Crystal  Space group  System  Theory  Electronic density of states near the Fermi level (within about 0.4 eV) [states/eV per atom]
tetragonal Ca$_2$Ir$_2$GeSi  P4mm  neutral missing Ir atom, 24-atom cell  HSE12s  0.410